Simulation summary

Compound & Symmetry & Theory & Remark & Formation energy [eV per atom] \\
\hline
In2AlGaTe4 & Cm & r²SCAN & - & -0.40 \\
GaScAl3N5 & P1 & LDA & doubtful: it includes the strain energy of another functional's geometry & -1.53 \\
Sr$_2$Ag$_2$Se$_3$ (strontium silver selenide) & C2/m, monoclinic & GGA-PBEsol & - & -1.18 \\
Hf2S3Te & Pm & r²SCAN+D3(BJ) & - & -1.65 \\
MnPd$_2$Cu intermetallic & Fm-3m, cubic & MACE-MPA-0 (machine-learned potential) & - & -0.23 \\
ScTiP$_2$ (scandium titanium phosphide) & P4/mmm, tetragonal & SevenNet-0 (machine-learned potential) & - & -1.32 \\
Zr3Si5 & P-62m & GGA-PBEsol & - & -0.69 \\
CdI2-type NiO$_2$ & - & RPA@r²SCAN & - & -0.72 \\
InGa2P2As & Imm2 & r²SCAN & - & -0.44 \\
SrPb$_3$Ga$_4$O$_{10}$ (strontium lead gallium oxide) & P1, triclinic & GGA-PBEsol & - & -1.70 \\
In$_2$AlGaP$_2$Sb$_2$ & Pm, monoclinic & rev-vdW-DF2 & - & -0.16 \\
AgTe$_2$S & Cm, monoclinic & HSE & - & 0.08 \\
Zr$_3$CN$_2$ & P-62m, hexagonal & GGA-PBEsol & - & -1.10 \\
Ba$_2$BN$_2$H & R-3m, rhombohedral & HSE & - & -0.95 \\
Hg2SiGeP4 & I-4 & r²SCAN & - & -0.07 \\
NbCo2Ti & Fm-3m & HSE & - & -0.39 \\